DFT results

the reaction (CH3)2NNH2* → CH3N(CH2)NH2* + H* on Mo(110) precovered with 8.0 Cl per nm², 1.12 nm² cell
functional: r2SCAN+rVV10//rev-vdW-DF2
remark: the same calculation in rev-vdW-DF2 missed its lab check on clean surfaces' barriers; the layer rearranges into a higher form than its reference, and a lower one may exist; the barrier may be too high, as the path starts above the reactants' lowest state
ETS − EIS, with the adsorbed reactant as initial state: 1.03 eV

reaction Ir(EtCp)(cod)* → Ir(cyclo[C(CHCH3)CHCHCHCH])(cod)* + H* on Ir(111) precovered with 3.7 CO per nm², 1.61 nm² cell, cod: 1,5-cyclooctadiene
functional: r2SCAN+rVV10//rev-vdW-DF2
remark: the same calculation in rev-vdW-DF2 missed its lab check on clean surfaces' barriers
ETS − EIS, with the adsorbed reactant as initial state: 0.59 eV

reaction Ru(hfac)2(CO)2* → Ru(CF3C(O)CC(CF3)O)(hfac)(CO)2* + H* on Ru(0001) precovered with 0.6 hfac per nm², 1.59 nm² cell, hfac: hexafluoroacetylacetonate
functional: rev-vdW-DF2
remark: this method missed its lab check on clean surfaces' barriers; an adsorbed state may be short-lived
ETS − EIS, with the adsorbed reactant as initial state: 0.88 eV

CH3CH2I* → CH3CHI* + H* on Rh(111) at a MeCp precoverage of 1.9 nm⁻², 1.57 nm² surface supercell
functional: r2SCAN+rVV10//rev-vdW-DF2
remark: the same calculation in rev-vdW-DF2 missed its lab check on clean surfaces' barriers; only an estimate, as no saddle converged; the slab's lower magnetic state isn't used; further bonds break past the saddle; the top lies below the separated reactants or products
ETS − EIS, with the adsorbed reactant as initial state: 0.29 eV

the reaction H2* → 2 H* on Ni-terminated δ-Ni2Si(100) (axes b < a < c) precovered with 5.7 Cl per nm², 1.05 nm² cell
functional: rev-vdW-DF2
remark: this method missed its lab check on clean surfaces' barriers; the barrier may be too high, as the path starts above the reactants' lowest state
ETS − EIS, with the adsorbed reactant as initial state: 0.44 eV
reverse reaction barrier with respect to separately adsorbed products: 0.45 eV
apparent activation energy relative to the gas-phase reactant: -0.10 eV
ΔETS relative to the clean surface (gas-phase reference for both): 0.04 eV

the reaction Al(N(CH3)2)(CH3)* → Al(CH3)* + N(CH3)2* on Al-terminated D023-ZrAl3(110)
functional: RPBE//rev-vdW-DF2
ETS − EIS, with the adsorbed reactant as initial state: 0.59 eV

the reaction Mo((CH3)3CN)2(NH)* → Mo((CH3)3CNH)((CH3)3CN)N* on Mo/N-terminated β-Mo2N(001)
functional: RPBE//rev-vdW-DF2
ETS − EIS, with the adsorbed reactant as initial state: 1.54 eV

SiClF* dissociation to SiF* + Cl* on the CoSi2(110) surface exposing both Co and Si
functional: RPBE//rev-vdW-DF2
ETS − EIS, with the adsorbed reactant as initial state: 0.38 eV

SiHCl3* → SiCl3* + H* on Ni/Si-terminated NiSi(111) with 1.7 preadsorbed CH2CHCH2 per nm², 1.16 nm² surface supercell
functional: r2SCAN+rVV10//rev-vdW-DF2
remark: the same calculation in rev-vdW-DF2 missed its lab check on clean surfaces' barriers
ETS − EIS, with the adsorbed reactant as initial state: 0.12 eV
ΔETS relative to the clean surface (gas-phase reference for both): -0.19 eV

the reaction cyclo[CH(SiCl2)CHCHCHCH]* → cyclo[CH(SiCl)CHCHCHCH]* + Cl* on Si-terminated C49-TiSi2(021) (axes a < c < b)
functional: r2SCAN+rVV10//rev-vdW-DF2
remark: the same calculation in rev-vdW-DF2 missed its lab check
ETS − EIS, with the adsorbed reactant as initial state: 0.35 eV

reaction Al(CH3CH(CH2)CH3)3* → Al(CH3CH(CH2)CH3)2* + CH3CH(CH2)CH3* on Al/Cu-terminated θ-CuAl2(101)
functional: rev-vdW-DF2
remark: this method missed its lab check
ETS − EIS, with the adsorbed reactant as initial state: 0.06 eV
apparent activation energy relative to the gas-phase reactant: -1.07 eV

the reaction Co(CH2CHCH2)(CO)3* → Co(CO)3* + CH2CHCH2* on Co/Si-terminated CoSi(100) precovered with 2.6 CH2CHCH2 per nm², 1.56 nm² cell
functional: r2SCAN+rVV10//rev-vdW-DF2
remark: the same calculation in rev-vdW-DF2 missed its lab check on clean surfaces' barriers; the slab's lower magnetic state isn't used
ETS − EIS, with the adsorbed reactant as initial state: 1.32 eV
ΔETS relative to the clean surface (gas-phase reference for both): 0.39 eV